DFT results

Q: What does SevenNet-l3i5 (machine-learned potential) give for NbVN in P4/nmm, No. 129?
A: The bulk modulus K is 218 GPa.

Q: What does r²SCAN give for Ga2Al2N3As in Cm, No. 8?
A: The a is 12.36 Å, the unit-cell edge length b is 3.350 Å, the unit-cell edge length c is 5.819 Å, the calculated density is 4.770 g/cc, the mean NN distance is 1.983 Å and the angle between the a and c axes of the conventional cell is 116.2 °.